According to PBE+D3(BJ), Sn5MgO6 [P4mm] (+2.4% biaxial strain in the (001) plane) has a lattice strain perpendicular to the (001) planes of -2.618 %.